Simulation summary

| Compound | Space group | Theory | Unit-cell parameter a [Å] | Length of lattice vector c [Å] | D_calc [g cm⁻³] | Mean nearest-neighbor separation [Å] | Shortest interatomic contact [Å] |
|---|---|---|---|---|---|---|---|
| SnAg3La4 | I4/mmm | r²SCAN | 5.453 | 15.47 | 7.205 | 3.307 | 3.289 |